First-principles data

Q: What does r²SCAN+rVV10 give for C₁₈H₁₂N₂NiO₄ (C2/m)?
A: The minimum hydrogen–carbon bond distance d_min is 1.08 Å, the minimum carbon–oxygen bond distance d_min is 1.26 Å, the minimum nitrogen–carbon bond distance d_min is 1.34 Å, the shortest C–C distance is 1.38 Å and the minimum nickel–oxygen bond distance d_min is 1.99 Å.

Q: What does DFT-r2SCAN give for Hg₂O₄Pb (C2/m)?
A: The EFG Vzz (Pb) is -31.3 ×10²¹ V/m² and the asymmetry parameter η of the Pb EFG tensor is 0.87.

Task: estimate the DFT-r2SCAN result for Cr₂VW (Fm-3m).
Answer: average Bader volume of V 10.4 Å3, average Bader volume of W 18.4 Å3 and average Bader volume of Cr 11.9 Å3

Task: estimate the DFT-r2SCAN result for Sc3Ag2Ga (P4/mmm).
Answer: ħω_p (intraband, unscreened) 3.90 eV, minimum unscreened plasma energy over polarizations 3.23 eV, position of the lowest plasmon resonance 12.03 eV, negative of the ratio of the real to the imaginary part of the permittivity at 633 nm 0.28, solar absorptance at zero transmittance 45 % and visible transmittance T_vis at a film thickness of 10 nm 36 %

Q: What does DFT-r2SCAN give for Ga₅La₃Ni (P-62m)?
A: The average QTAIM charge of La is 1.32 e, the average QTAIM charge of Ni is -0.70 e and the average QTAIM charge of Ga is -0.65 e.

Q: What does r²SCAN+rVV10 give for Ca₂CsRbSb₂ (P4mm)?
A: The absolute value of the nuclear quadrupole coupling constant of rubidium is 1.50 MHz, the highest nuclear quadrupole resonance frequency of rubidium is 0.751 MHz, the EFG Vzz (Ca) is 1.65 ×10²¹ V/m², the asymmetry parameter η of the Ca EFG tensor is 0.05, the absolute value of the nuclear quadrupole coupling constant of calcium is 1.62 MHz and the highest nuclear quadrupole resonance frequency of calcium is 0.348 MHz.

Task: estimate the DFT-r2SCAN result for AlLiOS (Pmc2₁).
Answer: number of electrons in occupied 3p states per Al atom 1.1, normalized first moment of the occupied Al 3p projected density of states about the VBM -4.76 eV, number of electrons in occupied 2p states per O atom 5.3, normalized first moment of the occupied O 2p projected density of states about the VBM -3.39 eV, number of electrons in occupied 3p states per S atom 5.0 and normalized first moment of the occupied S 3p projected density of states about the VBM -1.70 eV

Q: What does DFT-r2SCAN give for Au₂Pd₃Ta (Cmmm)?
A: The avg. Im ε_inter for λ from 800 to 2500 nm is 36.

Q: What does DFT-r2SCAN give for InO₆RuZn₂ (C2/c)?
A: The EFG Vzz (Zn) is -2.67 ×10²¹ V/m², the asymmetry parameter η of the Zn EFG tensor is 0.73, the absolute value of the nuclear quadrupole coupling constant of zinc is 7.88 MHz, the highest nuclear quadrupole resonance frequency of zinc is 2.18 MHz, the EFG Vzz (In) is 8.59 ×10²¹ V/m² and the asymmetry parameter η of the In EFG tensor is 0.28.

Task: estimate the r²SCAN+rVV10 result for CsPuS₄V (P2₁/m).
Answer: magnitude of the spin contribution to the plutonium magnetic moment in the presence of SOC 4.53 μ_B, magnitude of the spin contribution to the vanadium magnetic moment in the presence of SOC 0.93 μ_B and net spin magnetisation including spin-orbit coupling 5.84 μB per formula unit

Task: estimate the DFT-r2SCAN result for Y5Pd4Zn (P4/mmm).
Answer: density of states at the Fermi level 0.61 per eV per atom

Task: estimate the DFT-r2SCAN result for zirconium selenite (P2₁/c).
Answer: E(VB) − E(VB−1) 0.03 eV

Task: estimate the DFT-r2SCAN result for Al₂Fe₁₅Y₂ (R-3m).
Answer: Fermi-level DOS projected onto Y 4d orbitals (per eV per Y atom) 0.44, Fermi-level DOS projected onto Fe 3d orbitals (per eV per Fe atom) 0.53 and Fermi-level DOS projected onto Al 3p orbitals (per eV per Al atom) 0.28

Task: estimate the DFT-r2SCAN result for O₇Pr₂Sc₂Sr (I4/mmm).
Answer: shear modulus of elasticity 73.9 GPa, elastic modulus (E) 191 GPa, Poisson's coefficient ν 0.29, calculated density 5.63 g/cm3, bulk modulus −V(∂P/∂V) 151 GPa and Ranganathan–Ostoja-Starzewski anisotropy index 0.10

Task: estimate the DFT-r2SCAN result for Cu₃K₂P₂Rb (R-3m).
Answer: average QTAIM charge of Rb 0.76 e, average QTAIM charge of K 0.76 e, average QTAIM charge of Cu 0.00 e and average QTAIM charge of P -1.14 e

Task: estimate the DFT-r2SCAN result for Mg₂Pd₄Pt₃ (C2/m).
Answer: DOS at the Fermi level (SOC included) 0.81 per eV per atom

Task: estimate the DFT-HSE06 result for strontium nickelate (P6₃mc).
Answer: calculated direct band gap 3.24 eV and calculated band gap with SOC 3.06 eV

Task: estimate the DFT-r2SCAN result for B₂₄LaY₃ (Pmmm).
Answer: ρλ figure of merit along the worst transport axis 17.6 ×10⁻¹⁶ Ω m²

Task: estimate the r²SCAN+rVV10 result for K2La2US6 (C2/m).
Answer: me* at 7° from a 30 m0

Q: What does r²SCAN+rVV10 shifted to the HSE06 gap give for PS₄SnTl (Pna2₁)?
A: The calculated optical absorption onset relative to Eg is 0.29 eV, the lowest photon energy with direct absorption coefficient α_dir ≥ 10 μm⁻¹ is 2.97 eV, the optical absorption coefficient for vertical transitions at a wavelength of 589 nm is 0.00 per μm and the ideal solar cell efficiency for a 0.5 μm thick absorber with direct absorption only is 11.7 %.

Task: estimate the DFT-r2SCAN result for Mg₂Pt₃Ti (P4/mmm).
Answer: site-projected magnetic moment of Ti 0.52 μ_B

Q: What does DFT-r2SCAN give for zinc germanium diarsenide (R3m)?
A: The Fermi-level DOS projected onto Zn 3d orbitals (per eV per Zn atom) is 0.013, the Fermi-level DOS projected onto Ge 4s orbitals (per eV per Ge atom) is 0.050, the Fermi-level DOS projected onto Ge 4p orbitals (per eV per Ge atom) is 0.052, the Fermi-level DOS projected onto As 4s orbitals (per eV per As atom) is 0.013 and the Fermi-level DOS projected onto As 4p orbitals (per eV per As atom) is 0.16.

Q: What does r²SCAN+rVV10 give for BaTm2Se4 (Pnma)?
A: The ΔHf is -2.31 eV per atom.

Task: estimate the DFT-r2SCAN result for GaPd₁₂Y₃ (P4/mmm).
Answer: absorption cross section per particle volume (C_abs/V) for a small sphere immersed in water, 400 to 700 nm 10 μm²/μm³ and absorption cross section per particle volume (C_abs/V) for a small sphere immersed in water, 700 to 1350 nm 6.1 μm²/μm³